First-principles data

crystal	space group	method	hole mass (harmonic mean over directions) [m_e]
cubic intermetallic SrZrIrAl	F-43m, No. 216	mTASK	0.410